First-principles data

Ba2PmUO6 (Fm-3m) by r2SCAN+U → nearest neighbours (U–O) 2.14 Å, nearest neighbours (Pm–O) 2.30 Å, nearest neighbours (Ba–O) 3.14 Å
GaAuCa₄ (C2/c) by r2SCAN → absorption of a small sphere in water (400 to 700 nm) 49 μm²/μm³, absorption of a small sphere in water (700 to 1350 nm) 6.0 μm²/μm³
Eu5Rh2 (C2/c) by r2SCAN → bulk modulus 35 GPa
CaAg6Zn6 (Immm) by r2SCAN → absorption of a small sphere in water (400 to 700 nm) 17 μm²/μm³, absorption of a small sphere in water (700 to 1350 nm) 2.2 μm²/μm³
YCs₃F₆ (I4/mmm) by r2SCAN → density 3.95 g/cm³
AuCa₃ (Pnma) by r2SCAN → resistivity times mean free path along worst axis 26.6 ×10⁻¹⁶ Ω m²
Sm₃NaSiS₇ (P6₃) by r2SCAN shifted to the HSE06 gap (remark: 4f levels left out) → onset of direct absorption at 1 per μm 3.44 eV, calculated onset above band gap 0.53 eV, onset of direct absorption at 10 per μm 3.80 eV, direct absorption at 589 nm 0.00 per μm, efficiency of an ideal solar cell 0.5 μm thick by direct absorption 2.1 %
La₆SiP₂Te₃ (C2/m) by r2SCAN+rVV10 → states at the Fermi level 0.39 per eV per atom
InRh₆La₁₂ (Im3̄) by r2SCAN → reflectance (450 nm) 49 %, reflectance (550 nm) 54 %, reflectance (633 nm) 56 %, reflectance (650 nm) 57 %
PZT 75/25 (Pm) by r2SCAN → mean electron mass 2.10 electron masses
SnKCsI₄ (I4mm) by r2SCAN+rVV10 → electron mass (in the ab plane) 0.15 m_e, electron mass (along c) 8.8 m_e
Al₃Ga₈In₃ (Immm) by r2SCAN → electrons per atom (filled shells, Ga 4p) 2.0, band centre from the Fermi level (filled shells, Ga 4p) -3.95 eV, electrons per atom (filled shells, Al 3p) 1.9, band centre from the Fermi level (filled shells, Al 3p) -4.54 eV
PaScAgS₄ (Imma) by r2SCAN → energy above hull 37 meV/atom, cohesive energy 5.22 eV/atom, density 5.04 g/cm³, formation energy with spin-orbit coupling -1.629 eV/atom
Rh₃CaGeSi (P6̄m2) by r2SCAN → absorption of a small sphere in water (400 to 700 nm) 23 μm²/μm³, absorption of a small sphere in water (700 to 1350 nm) 3.6 μm²/μm³
MgRuTaO6 (P42nm) by r2SCAN → electron mass (in the ab plane) 2.9 m_e, electron mass (along c) 4.8 m_e
silver tin diselenide (P4/mmm) by r2SCAN → plasma frequency 5.05 eV, rms Fermi velocity 6.79 ×10⁵ m/s, resistivity times mean free path 13.5 ×10⁻¹⁶ Ω m², lowest plasma frequency 4.50 eV, highest plasma frequency 6.00 eV, resistivity times mean free path along best axis 10.2 ×10⁻¹⁶ Ω m²
Na₂PbO₆H₆ (R3̄) by r2SCAN+rVV10 → quadrupole coupling size (H) 0.288 MHz, highest NQR line (H) 0.222 MHz
IrPdPt6 (P4/mmm) by r2SCAN → site moments (Ir) 0.61 μB, site moments (Pd) 0.19 μB
Al₃Mn₂V₃ (Immm) by r2SCAN → reflectance (450 nm) 50 %, reflectance (550 nm) 50 %, reflectance (633 nm) 51 %, reflectance (650 nm) 51 %
Na₆O₉S₂ (Fm3̄m) by r2SCAN → mean Bader basin volume (Na) 8.9 Å³, mean Bader basin volume (S) 3.5 Å³, mean Bader basin volume (O) 17.7 Å³
Mn₃CrSc₂ (C2) by r2SCAN → log moment slope with log volume 0.88, hydrostatic bulk modulus 62.8 GPa
Na2BaOS (Cmcm) by r2SCAN with spin–orbit coupling → valence spin splitting 0.00 meV, valence spin splitting coefficient α 0.00 eV Å, conduction spin splitting 0.00 meV, conduction spin splitting coefficient α 0.00 eV Å
hilgardite-4M (Ca₂B₅O₉Cl·H₂O) by r2SCAN → distance to the next valence band 0.00 eV
AgCaSr (C2/m) by r2SCAN → colour CIELAB (L*) 87, colour CIELAB (a*) -1, colour CIELAB (b*) 20, colour CIELAB (C*) 20